[rev-vdW-DF2//r2SCAN+rVV10] H-terminated Si(001)-(2×1) under +3.0% in-plane strain, neutral Sn atom on Si's site, 2.51 nm² cell (remark: r2SCAN+rVV10 missed its lab check): E_seg(9→1), top layer, negative = favourable = -0.05 eV, E(layer 2) − E(layer 9) = -0.20 eV, ΔE(9→3) between dimer rows, negative when favorable = -0.32 eV, E_seg(9→3), site below a dimer row, negative = favourable = 0.13 eV, energy of the atom in the fourth layer between the dimer rows relative to the ninth layer = -0.20 eV, ΔE(9→4) under a dimer row, negative when favorable = 0.16 eV
[rev-vdW-DF2//r2SCAN+rVV10] clean Si(001)-(2×1) under −3.0% biaxial strain, neutral Ge atom on Si's site, 2.22 nm² cell (remark: r2SCAN+rVV10 missed its lab check): E_seg(9→1), top layer, negative = favourable = -0.45 eV, E(layer 2) − E(layer 9) = -0.04 eV, ΔE(9→3) between dimer rows, negative when favorable = -0.04 eV, E_seg(9→3), site below a dimer row, negative = favourable = 0.00 eV, energy of the atom in the fourth layer between the dimer rows relative to the ninth layer = -0.04 eV, ΔE(9→4) under a dimer row, negative when favorable = 0.02 eV
[r2SCAN+rVV10] H-terminated Si(001)-(2×1) under +1.5% in-plane strain, neutral As atom on Si's site, 2.44 nm² cell (remark: this method missed its lab check): E_seg(9→1), top layer, negative = favourable = 0.28 eV, E(layer 2) − E(layer 9) = -0.05 eV, ΔE(9→3) between dimer rows, negative when favorable = 0.12 eV, E_seg(9→3), site below a dimer row, negative = favourable = -0.11 eV, energy of the atom in the fourth layer between the dimer rows relative to the ninth layer = 0.09 eV, ΔE(9→4) under a dimer row, negative when favorable = -0.03 eV
[HSE06-D3(BJ)//r2SCAN+rVV10] H-terminated Si(001)-(2×1) under −3.0% in-plane strain, neutral C atom on Si's site, 2.22 nm² cell (remark: r2SCAN+rVV10 missed its lab check): E_seg(9→1), top layer, negative = favourable = -0.82 eV, E(layer 2) − E(layer 9) = -0.57 eV, ΔE(9→3) between dimer rows, negative when favorable = 0.31 eV, E_seg(9→3), site below a dimer row, negative = favourable = -0.58 eV, energy of the atom in the fourth layer between the dimer rows relative to the ninth layer = 0.24 eV, ΔE(9→4) under a dimer row, negative when favorable = -0.44 eV